Within r²SCAN, Co3Ru4Cu5 [P3m1] is found to have a S-wave velocity of the polycrystalline material of 3.090 km s⁻¹ and an elastic-constant Debye temperature T_D of 445.1 K.
Within HSE06, orthorhombic BiAgRbCs [Amm2] is found to have a S-wave velocity of the polycrystalline material of 1.035 km s⁻¹ and an elastic-constant Debye temperature T_D of 98.30 K.
Within MACE-MPA-0 (machine-learned potential), rhombohedral CrNb2Ti2N5 [R3m] is found to have a S-wave velocity of the polycrystalline material of 4.161 km s⁻¹ and an elastic-constant Debye temperature T_D of 645.9 K.
orthorhombic NaO [Cmce] was studied in LDA, where its S-wave velocity of the polycrystalline material equals 3.382 km s⁻¹ and its elastic-constant Debye temperature T_D equals 487.8 K.
Within PBEsol, tetragonal AlB4N5 [I-4] is found to have a S-wave velocity of the polycrystalline material of 8.777 km s⁻¹ and an elastic-constant Debye temperature T_D of 1529 K.
Within r²SCAN, tetragonal Al4Ni2Fe [I4/mmm] is found to have a S-wave velocity of the polycrystalline material of 4.149 km s⁻¹ and an elastic-constant Debye temperature T_D of 579.5 K.
tetragonal Co4LaCaAs4 [P4/mmm] was studied in HSE06, where its S-wave velocity of the polycrystalline material equals 3.071 km s⁻¹ and its elastic-constant Debye temperature T_D equals 397.0 K.
tetragonal GaNi7 [I4/mmm] was studied in PBEsol, where its S-wave velocity of the polycrystalline material equals 3.202 km s⁻¹ and its elastic-constant Debye temperature T_D equals 484.4 K.
Within HSE06, rhombohedral Al3GaP3As [R3m] is found to have a S-wave velocity of the polycrystalline material of 4.009 km s⁻¹ and an elastic-constant Debye temperature T_D of 480.0 K.
Within PBEsol, hexagonal Pd2ZrMg [P6_3/mmc] is found to have a S-wave velocity of the polycrystalline material of 2.304 km s⁻¹ and an elastic-constant Debye temperature T_D of 297.2 K.
MnNbGaC [P-6m2] was studied in r²SCAN, where its S-wave velocity of the polycrystalline material equals 3.789 km s⁻¹ and its elastic-constant Debye temperature T_D equals 526.9 K.
tetragonal GaFeMnW [P4_222] was studied in MACE-MPA-0 (machine-learned potential), where its S-wave velocity of the polycrystalline material equals 2.560 km s⁻¹ and its elastic-constant Debye temperature T_D equals 361.7 K.
Within PBEsol, orthorhombic AlGa2AsN2 [C222_1] is found to have a S-wave velocity of the polycrystalline material of 3.649 km s⁻¹ and an elastic-constant Debye temperature T_D of 498.9 K.
Within SevenNet-0 (machine-learned potential), orthorhombic Cu3MoS4 [Imm2] is found to have a S-wave velocity of the polycrystalline material of 1.729 km s⁻¹ and an elastic-constant Debye temperature T_D of 213.0 K.
Cs2PdO2 [Immm] was studied in PBEsol, where its S-wave velocity of the polycrystalline material equals 1.906 km s⁻¹ and its elastic-constant Debye temperature T_D equals 235.4 K.
Within SevenNet-l3i5 (machine-learned potential), Ba4GeTeIBr [Imma] (Imma order with 100% unlike pairs) is found to have a S-wave velocity of the polycrystalline material of 1.446 km s⁻¹ and an elastic-constant Debye temperature T_D of 136.7 K.